DFT results

| formula | space group | system | method | remark | net magnetic moment μ [μ_B/atom] |
|---|---|---|---|---|---|
| MnCoCuNi | Pmmm | - | PBEsol | - | 1.1 |
| FeCo$_{2}$Pt$_{3}$Ni$_{2}$ | P4mm | (110) surface plane, 9.4 Å film | PBEsol | - | 1.1 |
| Ni$_{2}$H | P-3m1 | - | HSE12s | - | 0.6 |
| GdCo2B2 | - | (101) film, about 10 Å thick, with Fe for the outermost Co | r2SCAN | - | 1.6 |
| CrPt$_{5}$ | P4/mmm | (110) surface plane, 7.7 Å film | PBEsol | doubtful: the cells may be in different spin or electronic states, so their differences needn't come from the stated change | 0.0 |
| Co$_{3}$Ni$_{8}$ | C2/m | (100) surface plane, 3.8 Å film | LDA (VWN) | - | 1.0 |
| AgMnSe$_{2}$ | R3m | - | HSE06 | not the ground state | 1.0 |
| MnSe | P6$_{3}$/mmc | (11-20) surface plane, 7.5 Å film | r2SCAN | not the ground state | 2.4 |
| Mn$_{2}$Cr$_{3}$AlSe$_{8}$ | R-3m | - | PBEsol | - | 1.4 |
| LaVN$_{2}$ | P3$_{1}$21 | (10-10) surface plane, 6.4 Å film | LDA | - | 0.2 |
| Hf$_{2}$ZrCrN$_{4}$ | Pmmm | - | r2SCAN | - | 0.4 |
| VCu2Ni | I-4m2 | - | r2SCAN | - | 0.4 |
| YMnFeSi$_{2}$ | I-4m2 | (100) surface plane, 5.8 Å film | HSE06 | - | 1.1 |
| MgMnSTe | Pmc21 | - | r2SCAN | - | 1.2 |
| MnSnS$_{4}$ | P2/m | - | LDA | - | 0.5 |
| HfTi$_{2}$Se | - | thin (110)-oriented layer, about 10 Å thick (on the ordered crystal's own axes), with Mn for the outermost Ti | r2SCAN | doubtful | 0.5 |
| Pd$_{2}$Ni | I4/mmm | (100) surface plane, 5.4 Å film | HSE06 | - | 0.5 |
| TiCo$_{3}$Al$_{2}$ | P4/mmm | - | r2SCAN | - | 0.2 |
| Zn$_{2}$PbMnO$_{6}$ | R3 | - | PBEsol+U | - | 0.3 |
| TiVO4 | Pmma | (001) surface, 9.4 Å film | r2SCAN+rVV10 | - | 0.2 |
| CrAl2 | - | (001) film, about 12 Å thick, with Ga for the outermost Al | PBEsol | - | 0.8 |
| RbNiBr$_{3}$ | P6$_{3}$/mmc | (10-10) surface plane, 18.8 Å film | HISS | not the ground state | 0.4 |
| KLiRhF6 | P312 | - | r2SCAN+D3(BJ) | - | 0.1 |
| Fe$_{2}$Pd$_{8}$Al | C2/m | - | LDA | - | 0.7 |
| CuZrF6 | C2/m | (100) surface, 8.6 Å film | PBEsol+U | - | 0.1 |
| ScCoRhSn | Pmmm | - | r2SCAN | - | 0.2 |
| Ti$_{4}$FeNi | Cmmm | (010) surface plane, 14.3 Å film | PBEsol | - | 0.2 |
| MnAlTe$_{4}$ | P2/m | - | rev-vdW-DF2 | - | 0.4 |
| Sc4Co3Cu | P4/mmm | - | N12 | - | 0.0 |
| VWFe$_{2}$ | P4/mmm | (110) surface plane, 5.8 Å film | r2SCAN | doubtful | 0.5 |
| HfO6Pb2Ru | I4/m, tetragonal | (100) surface plane, slab thickness = 11.3 Å | r2SCAN | - | 0.2 |
| BaMn$_{2}$Bi$_{2}$ | I4/mmm | - | PBEsol | not the ground state | 1.6 |